regular Si-Si bond with added H and F near the interface of SiO2 on Si(001) (model 3), z = 1.6 Å into Si, with z = 0 at interface 1; DFT-HSE06 (remark: one site in one model; shallow levels aren't counted; its depth differs with its charge); defect charge stable across the Si bandgap 0.00 e